{"compound": "MoW2C", "space_group": "Cmcm", "method": "DFT-r2SCAN", "electronic density of states near the Fermi level (within about 0.2 eV) [states/eV per atom]": 0.513}
{"compound": "HfTiAu2", "space_group": "No. 12", "method": "DFT (LDA)", "electronic density of states near the Fermi level (within about 0.2 eV) [states/eV per atom]": 0.912, "spin polarisation in the vicinity of the Fermi level [%]": 19.50, "largest local magnetic moment (spin contribution) [μ_B]": 0.885}
{"compound": "TiW3C2N2", "space_group": "No. 156", "system": "on the lattice of CrW3C2N2", "method": "DFT-PBEsol", "electronic density of states near the Fermi level (within about 0.2 eV) [states/eV per atom]": 0.393, "spin polarisation in the vicinity of the Fermi level [%]": -1.90, "largest local magnetic moment (spin contribution) [μ_B]": 0.189}
{"compound": "Ti4RuAu", "space_group": "No. 123", "method": "vdW-DF-cx", "electronic density of states near the Fermi level (within about 0.2 eV) [states/eV per atom]": 0.620}
{"compound": "Yb2Eu2Bi2O", "space_group": "No. 139", "system": "+4.5% biaxial strain in the (001) plane", "method": "rMS-RPBEl", "remark": "doubtful: the average over energy may be far from the value at the Fermi level itself, and can even change the other way", "electronic density of states near the Fermi level (within about 0.2 eV) [states/eV per atom]": 1.020}
{"compound": "TaCu5", "space_group": "No. 12", "method": "DFT-HSE06", "electronic density of states near the Fermi level (within about 0.2 eV) [states/eV per atom]": 0.308}
{"compound": "WHfS4", "space_group": "No. 35", "method": "rSCAN", "electronic density of states near the Fermi level (within about 0.2 eV) [states/eV per atom]": 0.531}
{"compound": "MoNi5", "space_group": "No. 65", "method": "DFT-PBEsol", "electronic density of states near the Fermi level (within about 0.2 eV) [states/eV per atom]": 0.924}
{"compound": "VCu", "space_group": "No. 221", "system": "on the lattice of VRu", "method": "rev-vdW-DF2+SOC", "electronic density of states near the Fermi level (within about 0.2 eV) [states/eV per atom]": 1.125}
{"compound": "In2CoAu3Sn3", "space_group": "No. 156", "system": "on the lattice of In2AgAu3Sn3", "method": "DFT-PBEsol", "electronic density of states near the Fermi level (within about 0.2 eV) [states/eV per atom]": 0.805, "largest local magnetic moment (spin contribution) [μ_B]": 1.736}
{"compound": "CaCuOS", "space_group": "P4/nmm", "method": "WC", "remark": "doubtful", "electronic density of states near the Fermi level (within about 0.2 eV) [states/eV per atom]": 0.938}
{"compound": "Fe6SiGe", "space_group": "No. 123", "system": "spins ferromagnetic", "method": "rMGGAC", "electronic density of states near the Fermi level (within about 0.2 eV) [states/eV per atom]": 0.713, "spin polarisation in the vicinity of the Fermi level [%]": -46.48, "largest local magnetic moment (spin contribution) [μ_B]": 2.680}
{"compound": "CoNiW2P4", "space_group": "No. 164", "system": "+4.5% shear strain between [0001] and [1-100]", "method": "DFT (LDA)", "electronic density of states near the Fermi level (within about 0.2 eV) [states/eV per atom]": 0.333}
{"compound": "Ni3AgPb2Bi", "space_group": "No. 8", "method": "optPBE-vdW", "electronic density of states near the Fermi level (within about 0.2 eV) [states/eV per atom]": 0.599}
{"compound": "Y5NiSe4", "space_group": "No. 87", "method": "vdW-DF3-opt2", "electronic density of states near the Fermi level (within about 0.2 eV) [states/eV per atom]": 0.679}
{"compound": "HfTaGaC", "space_group": "No. 164", "method": "DFT (LDA)", "electronic density of states near the Fermi level (within about 0.2 eV) [states/eV per atom]": 0.282}
{"compound": "V2Rh2In", "space_group": "No. 139", "system": "on the lattice of Ta2Rh2In", "method": "DFT (LDA)", "electronic density of states near the Fermi level (within about 0.2 eV) [states/eV per atom]": 0.999}
{"compound": "NbBAsO", "space_group": "No. 129", "method": "DFT-HSE06", "electronic density of states near the Fermi level (within about 0.2 eV) [states/eV per atom]": 0.300}
{"compound": "BaLa2Hg4", "space_group": "No. 71", "method": "DFT-r2SCAN", "electronic density of states near the Fermi level (within about 0.2 eV) [states/eV per atom]": 0.900}
{"compound": "HfNb2P", "space_group": "No. 63", "system": "at 5 GPa", "method": "DFT-PBEsol", "electronic density of states near the Fermi level (within about 0.2 eV) [states/eV per atom]": 0.460}
{"compound": "NbCrN", "space_group": "No. 129", "system": "-0.8% biaxial strain in the (100) plane", "method": "revTPSS", "electronic density of states near the Fermi level (within about 0.2 eV) [states/eV per atom]": 0.371}
{"compound": "Co6PtNi", "space_group": "Pmm2", "method": "LDA (VWN)", "electronic density of states near the Fermi level (within about 0.2 eV) [states/eV per atom]": 0.982, "spin polarisation in the vicinity of the Fermi level [%]": -62.85, "largest local magnetic moment (spin contribution) [μ_B]": 1.726}
{"compound": "Cu3FeSe2S2", "space_group": "No. 35", "method": "DFT-r2SCAN", "electronic density of states near the Fermi level (within about 0.2 eV) [states/eV per atom]": 0.386, "spin polarisation in the vicinity of the Fermi level [%]": 86.90, "largest local magnetic moment (spin contribution) [μ_B]": 3.031}
{"compound": "Ba5Sn", "space_group": "No. 123", "method": "optPBE-vdW", "electronic density of states near the Fermi level (within about 0.2 eV) [states/eV per atom]": 1.507}